Relaxed structures from a DFT study of interstitial H in ZrSiO4 (I41/amd)

They can include metastable forms, forms that only their symmetry keeps from distorting, and reference structures, such as a clean host or a free molecule. Many lattices were held, and may come from another functional. Learned potentials proposed many of the starting structures, and made any amorphous part.

A supercell with the defect (1 H, 64 O, 16 Si and 16 Zr atoms, charge -1), relaxed in r2SCAN:
97
Lattice="6.6228 6.6228 5.988 -6.6228 -6.6228 5.988 6.6228 -6.6228 -5.988" pbc="T T T"
O 6.618 -6.195 -4.816
Si 6.62 -4.972 -3.745
O 5.402 -4.984 -2.675
O 7.84 -4.942 -2.672
Zr 3.317 -4.967 -2.248
O 10.05 -2.903 -1.852
O 3.337 -9.505 -1.828
O 3.337 -7.052 -1.827
O 3.327 -2.875 -1.808
O 6.507 -2.902 -1.142
Si 3.335 -8.279 -0.768
Si 9.736 -1.656 -0.807
Zr 6.615 -4.95 -0.745
Si 3.292 -1.656 -0.735
O 2.089 -4.96 -0.328
O 4.526 -4.971 -0.322
O 2.108 -8.279 0.274
O 4.551 -8.279 0.31
O 2.051 -1.656 0.311
O 11.06 -1.656 0.281
O 4.485 -1.656 0.366
O 8.705 -1.657 0.497
Si 3.305 -4.963 0.744
Zr -0.089 -1.656 0.716
Zr 0.008 -8.279 0.759
Zr 6.584 -1.656 0.78
O -0.007 -10.39 1.159
O -0.007 -6.167 1.159
O 6.636 -6.183 1.17
O -0.005 -3.739 1.173
O 6.618 -3.746 1.193
O 6.618 0.435 1.193
O 3.317 -6.188 1.801
O 3.298 -3.752 1.824
O 3.298 0.44 1.823
O 9.941 0.456 1.835
Zr 3.35 -8.279 2.214
Si -0.003 -4.962 2.243
Zr 3.277 -1.656 2.249
Zr 9.926 -1.656 2.235
Si 6.629 -4.971 2.25
Si 6.629 1.66 2.25
O 1.229 -8.279 2.497
O -1.126 -8.278 2.713
O -1.222 -1.655 2.653
O 1.209 -1.655 2.664
O 5.383 -1.655 2.684
O 7.826 -1.655 2.72
O 1.217 -4.994 3.316
O 5.408 -4.963 3.316
O 7.846 -4.974 3.322
O -1.221 -4.95 3.313
O 5.408 1.651 3.316
O 7.846 1.662 3.322
Zr -3.306 -4.968 3.74
Zr 3.32 -4.985 3.739
Si -0.006 -1.656 3.735
Zr 3.32 1.673 3.739
Si 0.198 -8.278 3.801
Si 6.6 -1.656 3.762
O 3.429 -7.032 4.136
O -3.296 -7.059 4.18
O 3.309 -2.877 4.177
O 3.309 -0.435 4.177
H 1.656 -8.275 4.491
O -0.118 -7.032 4.846
O 0.002 -2.877 4.805
O 6.597 -2.882 4.822
O 0.002 -0.435 4.805
O 6.597 -0.43 4.822
O 6.608 3.747 4.802
Zr -0.008 -4.984 5.243
Zr 6.617 -4.967 5.242
Si 3.317 -1.656 5.248
Zr 6.617 1.656 5.242
O -4.534 -4.973 5.66
O -2.097 -4.962 5.666
O 2.095 -4.993 5.666
O 4.532 -4.95 5.669
O 4.532 1.638 5.669
O 2.095 1.682 5.666
O 2.103 -1.656 6.318
O 4.533 -1.656 6.329
Si -3.317 -4.971 6.732
Si 3.314 -4.962 6.739
Zr 0.035 -1.656 6.733
Si 3.314 1.651 6.739
O 0.013 -3.751 7.159
O -3.306 -3.747 7.789
O 3.316 -3.739 7.81
O 3.316 0.427 7.809
O 3.318 2.855 7.823
Zr 3.401 -1.656 8.266
O -1.173 -1.656 8.617
O 1.261 -1.656 8.672
Si 0.019 -1.656 9.717
O -0.015 -0.436 10.79

A supercell with the defect (1 H, 64 O, 16 Si and 16 Zr atoms, charge -1), relaxed in HSE06:
97
Lattice="6.6228 6.6228 5.988 -6.6228 -6.6228 5.988 6.6228 -6.6228 -5.988" pbc="T T T"
O 6.617 -6.193 -4.82
Si 6.62 -4.973 -3.745
O 5.405 -4.984 -2.671
O 7.836 -4.944 -2.668
Zr 3.317 -4.968 -2.248
O 10.047 -2.9 -1.858
O 3.336 -9.502 -1.833
O 3.336 -7.056 -1.833
O 3.326 -2.872 -1.813
O 6.511 -2.9 -1.136
Si 3.334 -8.279 -0.769
Si 9.736 -1.655 -0.808
Zr 6.614 -4.948 -0.745
Si 3.294 -1.656 -0.734
O 2.091 -4.96 -0.332
O 4.523 -4.97 -0.327
O 2.112 -8.278 0.28
O 4.547 -8.279 0.314
O 2.056 -1.656 0.315
O 11.056 -1.655 0.284
O 4.483 -1.656 0.37
O 8.707 -1.657 0.498
Si 3.305 -4.962 0.743
Zr -0.086 -1.656 0.713
Zr 0.008 -8.279 0.764
Zr 6.586 -1.656 0.782
O -0.006 -10.395 1.156
O -0.007 -6.163 1.156
O 6.636 -6.18 1.166
O 6.618 -3.75 1.189
O -0.006 -3.742 1.168
O 6.618 0.438 1.19
O 3.317 -6.184 1.805
O 3.298 -3.754 1.828
O 3.299 0.443 1.828
O 9.94 0.46 1.838
Zr 3.349 -8.278 2.212
Si -0.002 -4.961 2.243
Zr 9.926 -1.656 2.23
Si 6.63 -4.972 2.251
Zr 3.276 -1.656 2.251
Si 6.629 1.66 2.251
O 1.227 -8.278 2.496
O -1.219 -1.655 2.647
O -1.122 -8.28 2.71
O 1.206 -1.656 2.661
O 5.387 -1.656 2.68
O 7.822 -1.656 2.714
O -1.218 -4.951 3.317
O 1.214 -4.992 3.32
O 5.412 -4.964 3.321
O 7.843 -4.975 3.326
O 5.411 1.653 3.321
O 7.843 1.663 3.326
Zr -3.305 -4.967 3.74
Zr 3.321 -4.987 3.739
Si -0.007 -1.656 3.734
Zr 3.32 1.675 3.739
Si 0.198 -8.278 3.802
Si 6.601 -1.656 3.763
O 3.425 -7.034 4.13
O -3.296 -7.063 4.175
O 3.311 -2.874 4.173
O 3.31 -0.438 4.173
H 1.656 -8.277 4.491
O 0.001 -2.873 4.809
O 6.599 -2.879 4.827
O 0.001 -0.438 4.809
O 6.598 -0.432 4.827
O 6.608 3.751 4.807
O -0.114 -7.034 4.852
Zr -0.009 -4.987 5.243
Zr 6.617 -4.967 5.242
Si 3.318 -1.656 5.248
Zr 6.617 1.655 5.242
O -4.531 -4.974 5.656
O -2.1 -4.964 5.661
O 2.098 -4.991 5.662
O 4.53 -4.95 5.665
O 4.529 1.639 5.665
O 2.098 1.68 5.662
O 2.105 -1.656 6.321
O 4.53 -1.656 6.335
Si -3.318 -4.972 6.732
Si 3.314 -4.961 6.739
Zr 0.035 -1.656 6.731
Si 3.314 1.65 6.739
O 0.013 -3.755 7.154
O -3.306 -3.749 7.793
O 3.317 -3.741 7.814
O 3.317 0.43 7.814
O 3.318 2.851 7.826
Zr 3.398 -1.656 8.269
O -1.172 -1.656 8.612
O 1.255 -1.656 8.667
Si 0.017 -1.656 9.716
O -0.015 -0.439 10.795

A supercell with the defect (1 H, 64 O, 16 Si and 16 Zr atoms, charge -1), relaxed in PBEsol:
97
Lattice="6.6228 6.6228 5.988 -6.6228 -6.6228 5.988 6.6228 -6.6228 -5.988" pbc="T T T"
O 6.619 -6.197 -4.826
Si 6.62 -4.971 -3.745
O 5.399 -4.984 -2.664
O 7.842 -4.939 -2.66
Zr 3.317 -4.966 -2.247
O 10.059 -2.904 -1.863
O 3.336 -9.507 -1.837
O 3.336 -7.05 -1.837
O 3.325 -2.878 -1.82
O 6.498 -2.904 -1.131
Si 3.334 -8.279 -0.766
Si 9.745 -1.656 -0.804
Zr 6.615 -4.949 -0.745
Si 3.292 -1.656 -0.735
O 2.085 -4.96 -0.339
O 4.529 -4.973 -0.333
O 2.105 -8.279 0.288
O 4.553 -8.279 0.323
O 2.049 -1.656 0.323
O 11.067 -1.656 0.292
O 4.488 -1.656 0.376
O 8.705 -1.657 0.505
Si 3.305 -4.963 0.744
Zr -0.086 -1.656 0.719
Zr 0.006 -8.279 0.756
Zr 6.587 -1.656 0.776
O -0.007 -10.387 1.148
O -0.008 -6.17 1.148
O 6.636 -6.185 1.159
O -0.004 -3.737 1.162
O 6.619 -3.743 1.181
O 6.619 0.432 1.181
O 3.315 -6.191 1.813
O 3.298 -3.749 1.835
O 3.298 0.438 1.835
O 9.942 0.452 1.846
Zr 3.347 -8.279 2.218
Si -0.003 -4.963 2.243
Zr 3.279 -1.656 2.249
Zr 9.928 -1.656 2.239
Si 6.63 -4.971 2.25
Si 6.63 1.659 2.25
O 1.229 -8.278 2.489
O -1.225 -1.655 2.644
O -1.132 -8.278 2.702
O 1.21 -1.655 2.652
O 5.381 -1.656 2.671
O 7.829 -1.655 2.707
O 1.219 -4.996 3.328
O 5.406 -4.961 3.327
O 7.849 -4.974 3.333
O -1.224 -4.95 3.324
O 5.406 1.649 3.327
O 7.849 1.662 3.333
Zr -3.306 -4.968 3.741
Zr 3.32 -4.985 3.739
Si -0.006 -1.656 3.736
Zr 3.319 1.673 3.739
Si 0.19 -8.278 3.798
Si 6.6 -1.656 3.76
O 3.437 -7.03 4.125
O -3.297 -7.056 4.168
O 3.309 -2.88 4.165
O 3.309 -0.432 4.165
H 1.656 -8.277 4.491
O 0.003 -2.88 4.817
O 6.598 -2.885 4.831
O 0.003 -0.432 4.817
O 6.598 -0.427 4.832
O 6.609 3.745 4.814
O -0.126 -7.03 4.857
Zr -0.008 -4.985 5.243
Zr 6.617 -4.968 5.241
Si 3.317 -1.656 5.246
Zr 6.617 1.657 5.241
O -4.537 -4.974 5.649
O -2.094 -4.96 5.655
O 2.093 -4.996 5.654
O 4.535 -4.95 5.658
O 4.535 1.638 5.658
O 2.093 1.684 5.654
O 2.101 -1.656 6.33
O 4.536 -1.656 6.338
Si -3.318 -4.971 6.732
Si 3.314 -4.963 6.739
Zr 0.033 -1.656 6.733
Si 3.314 1.652 6.739
O 0.014 -3.749 7.147
O -3.308 -3.743 7.802
O 3.315 -3.737 7.82
O 3.316 0.425 7.82
O 3.319 2.859 7.835
Zr 3.398 -1.656 8.264
O -1.176 -1.656 8.606
O 1.263 -1.656 8.659
Si 0.02 -1.656 9.717
O -0.014 -0.433 10.802

A supercell with the defect (1 H, 64 O, 16 Si and 16 Zr atoms, charge -1), relaxed in RPBE:
97
Lattice="6.6228 6.6228 5.988 -6.6228 -6.6228 5.988 6.6228 -6.6228 -5.988" pbc="T T T"
O 6.621 -6.202 -4.817
Si 6.621 -4.972 -3.745
O 5.395 -4.986 -2.673
O 7.846 -4.937 -2.669
Zr 3.317 -4.967 -2.247
O 10.06 -2.908 -1.852
O 3.337 -9.511 -1.829
O 3.337 -7.046 -1.829
O 3.328 -2.882 -1.81
O 6.497 -2.907 -1.142
Si 3.335 -8.279 -0.767
Si 9.736 -1.656 -0.806
Zr 6.615 -4.949 -0.745
Si 3.289 -1.656 -0.734
O 2.082 -4.96 -0.33
O 4.533 -4.973 -0.323
O 2.101 -8.279 0.276
O 4.559 -8.279 0.313
O 2.041 -1.656 0.312
O 11.066 -1.656 0.283
O 4.489 -1.656 0.369
O 8.699 -1.657 0.5
Si 3.305 -4.963 0.744
Zr -0.093 -1.656 0.715
Zr 0.008 -8.279 0.757
Zr 6.583 -1.656 0.779
O -0.007 -10.383 1.157
O -0.008 -6.173 1.157
O 6.637 -6.189 1.168
O -0.002 -3.732 1.171
O 6.62 -3.739 1.19
O 6.62 0.428 1.19
O 3.315 -6.195 1.804
O 3.297 -3.745 1.826
O 3.297 0.434 1.826
O 9.942 0.449 1.837
Zr 3.352 -8.279 2.216
Si -0.002 -4.962 2.243
Zr 3.274 -1.656 2.249
Zr 9.926 -1.656 2.237
Si 6.63 -4.971 2.25
Si 6.63 1.659 2.25
O 1.235 -8.278 2.495
O -1.132 -8.278 2.711
O -1.229 -1.656 2.652
O 1.213 -1.656 2.661
O 5.375 -1.656 2.681
O 7.833 -1.656 2.718
O 1.223 -4.998 3.319
O 5.401 -4.961 3.317
O 7.853 -4.974 3.324
O -1.227 -4.948 3.315
O 5.401 1.649 3.317
O 7.853 1.662 3.324
Zr -3.305 -4.968 3.741
Zr 3.319 -4.985 3.739
Si -0.006 -1.656 3.735
Zr 3.319 1.674 3.739
Si 0.198 -8.278 3.8
Si 6.599 -1.656 3.761
O 3.439 -7.027 4.136
O -3.295 -7.052 4.179
O 3.307 -2.884 4.175
O 3.307 -0.428 4.175
H 1.656 -8.277 4.491
O -0.127 -7.027 4.846
O 0.004 -2.884 4.807
O 6.597 -2.889 4.823
O 0.004 -0.428 4.807
O 6.597 -0.423 4.823
O 6.606 3.741 4.804
Zr -0.008 -4.985 5.243
Zr 6.617 -4.968 5.242
Si 3.318 -1.656 5.247
Zr 6.617 1.656 5.242
O -4.541 -4.974 5.658
O -2.09 -4.96 5.665
O 2.088 -4.998 5.664
O 4.539 -4.948 5.668
O 4.539 1.637 5.668
O 2.088 1.686 5.664
O 2.098 -1.656 6.321
O 4.541 -1.656 6.33
Si -3.318 -4.971 6.732
Si 3.314 -4.963 6.739
Zr 0.037 -1.656 6.733
Si 3.314 1.651 6.739
O 0.015 -3.745 7.157
O -3.308 -3.739 7.792
O 3.313 -3.732 7.812
O 3.313 0.42 7.811
O 3.319 2.862 7.826
Zr 3.404 -1.656 8.267
O -1.177 -1.656 8.613
O 1.271 -1.656 8.67
Si 0.022 -1.656 9.716
O -0.017 -0.429 10.792
